## Hg2Mg3SSe4 (R3m, no. 160), +1.6% uniaxial strain parallel to [0001]
DFT-HSE06 results
lattice constant a: 4.223 Å
lattice constant c: 52.49 Å
density: 5.052 g/cm³
mean distance to the nearest neighbour: 2.574 Å
shortest distance from S to its first shell of neighbours: 2.462 Å
longest distance from S to its first shell of neighbours: 2.586 Å

## MnAl2GeO6 (R3)
DFT-r2SCAN results
calculated band gap: 2.34 eV